Cd6Hg2PS7 (Imm2), far pair; PBEsol (remark: doubtful); pair interaction energy E_int (negative values indicate attraction) -0.505 eV
Ga1 In1 N5 O1 Sc4 (P1), close pair; mBEEF (remark: doubtful: it includes the strain energy of another functional's geometry); pair interaction energy E_int (negative values indicate attraction) 0.411 eV
Mg5PbNb2Ir8 (Fmm2), close pair; PET-OMAD-S (machine-learned potential); pair interaction energy E_int (negative values indicate attraction) 0.441 eV
Ag7 Al4 Hg1 (C2/m), far pair; PBEsol (remark: doubtful); pair interaction energy E_int (negative values indicate attraction) 0.052 eV
Zr6Ni2Si5Ge (P1), close pair; r²SCAN (remark: doubtful: the reference from which the result counts may be unsound); pair interaction energy E_int (negative values indicate attraction) -0.030 eV
Ge6 Sb1 Si9 (P1), middle pair; WC (remark: doubtful: it includes the strain energy of another functional's geometry); pair interaction energy E_int (negative values indicate attraction) 0.315 eV
Ca1 La13 Zr2 (P4/mmm), far pair; HSE06 (remark: doubtful: it includes the strain energy of another functional's geometry); pair interaction energy E_int (negative values indicate attraction) -0.212 eV
Mn3Al9Ga (C2/m), middle pair; PET-OMat-S (machine-learned potential); pair interaction energy E_int (negative values indicate attraction) 0.001 eV